Simulation summary

crystal, space group, case, theory, remark, result
Ga2AlN3, Imm2, "neutral Al-on-Ga antisite, 30-atom cell, from the pure elements", DFT (PBE), doubtful: it includes the strain energy of another functional's geometry, ΔEf -1.95 eV
Ni3Fe, "Pmmn, No. 59", "(100)-oriented surface, 8.1 Å thin film", EAM (force field), -, surface energy γ 1.57 J/m2
ordered InSe0.75S0.25, -, "Cd_In (site 4 of 4) in a sheet, 6.25% Cd substitution", HSE06@PBE, -, ionisation energy 6.29 eV
Mn2NiZn, "P4/mmm, No. 123", -, SevenNet-0 (machine-learned potential), -, frequency of the lowest Γ-point optical mode (negative values denote imaginary frequencies) 121.6 cm-1